First-principles data

## NbIrSi (0 1 2) surface (Pnma, No. 62)
r2SCAN results
work function φ: 4.5 eV

## Hf3Ag4Ga4 (0 1 1) surface (Immm, No. 71)
r2SCAN results
work function φ: 3.8 eV

## B2 HfPd (2 1 1) surface
LDA results
work function φ: 4.0 eV

## PdIrO4 (1 0 -2) surface (P2/m, No. 10)
r2SCAN results
work function φ: 6.2 eV

## zirconium disilicide (ZrSi2) (Cmcm, No. 63), (1 3 0) slab
r2SCAN results
work function φ: 4.2 eV
experimental value: ZrSi2 (Cmcm): work function = 3.95 eV

## Y2CuSb4 (1 1 0) surface (P-4m2, No. 115)
r2SCAN+rVV10 results
work function φ: 4.5 eV

## Sc3In5 (2 2 1) surface (Cmmm, No. 65)
r2SCAN results
work function φ: 4.0 eV

## YPd5Ga2 (1 0 0) surface (I4/mmm, No. 139)
r2SCAN results
work function φ: 4.2 eV